Simulation summary

formula, space group, system, method, remark, calculated band gap Eg [eV]
YFeIn₅, "P4/mmm, no. 123", -, PBEsol+DMFT, not the ground state, 0.00
Pt₃S₂Te₂Se₂, -, "ultrathin sheet, biaxially strained in plane by -1%", PBE0@PBE, -, 1.70